DFT results

transition-state theory with Eckart tunneling on ωB97M-V//ωB97X-D3(BJ) predicts that the gas-phase ligand exchange MoO2F2 + SiH2I2 → MoO2FI + SiH2FI (remark: not checked against measurements) has a log10 k$_{HPL}$ at 100 °C (k in cm³/molecule/s) of -21.2, a log10 k$_{HPL}$ at 200 °C (k in cm³/molecule/s) of -19.9, a log10 k$_{HPL}$ at 300 °C (k in cm³/molecule/s) of -19.1 and a log10 k$_{HPL}$ at 400 °C (k in cm³/molecule/s) of -18.4. transition-state theory with Eckart tunneling on PBE0-D3(BJ)//ωB97X-D3(BJ) gives gas-phase Si$_2$H$_6$ activation by IrH(CO)$_3$ through oxidative addition to yield IrH(SiH$_3$)$_2$(CO)$_3$ (remark: the same calculation in ωB97M-V missed its lab check on rates; may be far slower at low pressure) a log10 k$_{HPL}$ at 100 °C (k in cm³/molecule/s) of -15.8, a log10 k$_{HPL}$ at 200 °C (k in cm³/molecule/s) of -15.6, a log10 k$_{HPL}$ at 300 °C (k in cm³/molecule/s) of -15.4 and a log10 k$_{HPL}$ at 400 °C (k in cm³/molecule/s) of -15.2. transition-state theory with Eckart tunneling on PBE0-D3(BJ)//ωB97X-D3(BJ) gives Rh(CH$_2$CHCH$_2$)(CO)$_2$ + GeH$_4$ → RhH(CO)$_2$ + GeH$_3$CH$_2$CHCH$_2$ (gas-phase ligand exchange) (remark: not checked against measurements) a log10 k$_{HPL}$ at 100 °C (k in cm³/molecule/s) of -24.2, a log10 k$_{HPL}$ at 200 °C (k in cm³/molecule/s) of -20.9, a log10 k$_{HPL}$ at 300 °C (k in cm³/molecule/s) of -19.5 and a log10 k$_{HPL}$ at 400 °C (k in cm³/molecule/s) of -18.6. transition-state theory with Eckart tunneling on PBE0-D3(BJ)//ωB97X-D3(BJ) gives the gas-phase ligand exchange Ru(CH3)Cp(CO)2 + SiH3N(CH3)2 → Ru(N(CH3)2)Cp(CO)2 + SiH3CH3 (remark: not checked against measurements) a log10 k$_{HPL}$ at 100 °C (k in cm³/molecule/s) of -50.5, a log10 k$_{HPL}$ at 200 °C (k in cm³/molecule/s) of -43.4, a log10 k$_{HPL}$ at 300 °C (k in cm³/molecule/s) of -38.7 and a log10 k$_{HPL}$ at 400 °C (k in cm³/molecule/s) of -35.4.